| compound | case | method | remark | result |
|---|---|---|---|---|
| propane adsorbed on hydroxylated α-Al2O3(0001), with 15.3 bridging OH per nm² | not dissociated, surface concentration 0.73E14 cm-2 | rev-vdW-DF2//r2SCAN+rVV10 | not checked against measurements | adsorption energy (negative if bound) -0.30 eV |
| TiCl4 on hydroxylated wurtzite-phase ZnO(0001) carrying 5.6 μ-OH groups per nm² | not dissociated, surface concentration 0.92E14 cm-2 | ωB97M-V//r2SCAN+rVV10 | not checked against measurements; the slab has an unscreened polarization field; a bond of the surface opens | adsorption energy (negative if bound) -3.88 eV |
| HNMe2 adsorbed on Si(111), with one H on each top Si atom | coverage 0.87 per nm², intact | ωB97M-V//r2SCAN+rVV10 | not checked against measurements | adsorption energy (negative if bound) -0.33 eV |
| MoOCl4 adsorbed on amorphous SiO2 with 2.1 OSiMe3 and 2.1 OH per nm² | not dissociated, surface concentration 0.69E14 cm-2 | r2SCAN+rVV10 | not checked against measurements; one small patch, and a learned potential made the glass; the surface is metastable, as it has a lower form | adsorption energy (negative if bound) -0.60 eV |
| adsorbed SiCl3N(C(CH3)(NCH(CH3)2))(CH(CH3)2) on CoSi2(110) (Co/Si termination) | - | optB88-vdW//rev-vdW-DF2 | the same calculation in rev-vdW-DF2 missed its lab check; a lower, chelated state may have been missed | adsorption energy (negative if bound) -0.71 eV; formation energy (against CH4(g), NH3(g), SiH4(g), HCl(g) and H2(g)) 2.82 eV |
| NH3 on N(CH3)2/Mo(110) at a precoverage of 2.7 N(CH3)2/nm² | A = 1.12 nm² | optB88-vdW//rev-vdW-DF2 | the same calculation in rev-vdW-DF2 missed its lab check on clean surfaces | adsorption energy (negative if bound) -0.89 eV; change in adsorption energy from the clean surface (positive if weaker) 0.23 eV |
| PH3 adsorbed on β-Si3N4(0001) with 6.0 NH2 and 6.0 NH per nm² | coverage 0.67 per nm², intact | rev-vdW-DF2//r2SCAN+rVV10 | not checked against measurements | adsorption energy (negative if bound) -0.21 eV |
| WO2Br2 on W(110) | - | optB88-vdW//rev-vdW-DF2 | the same calculation in rev-vdW-DF2 missed its lab check; a bond is so stretched that an adsorbate may be little more than its pieces | adsorption energy (negative if bound) -4.68 eV; formation energy (against W(s), HBr(g), H2O(g) and H2(g)) -5.91 eV |
| HCl_ad on the NiSi(111) facet terminated by both Ni and Si and already bearing Cl adatoms at an areal density of 3.5 nm⁻² | A = 1.16 nm² | r2SCAN+rVV10//rev-vdW-DF2 | the same calculation in rev-vdW-DF2 missed its lab check on clean surfaces | adsorption energy (negative if bound) -0.28 eV; change in adsorption energy from the clean surface (positive if weaker) 0.01 eV |
| PH3 adsorbate on a bare m-HfO2(-111) slab | not dissociated, surface concentration 0.76E14 cm-2 | ωB97M-V//r2SCAN+rVV10 | not checked against measurements | adsorption energy (negative if bound) -0.76 eV |
| BMe3 adsorbed on hydroxylated monoclinic ZrO2(-111), with 4.5 bridging OH per nm² | not dissociated, surface concentration 0.75E14 cm-2 | rev-vdW-DF2//r2SCAN+rVV10 | not checked against measurements; a bond of the surface opens | adsorption energy (negative if bound) -0.81 eV |
| CH3OH adspecies on the Al termination of CuAl2(001) (theta phase) | - | rev-vdW-DF2 | this method missed its lab check | adsorption energy (negative if bound) -0.80 eV; formation energy (against CH4(g), H2O(g) and H2(g)) 0.37 eV |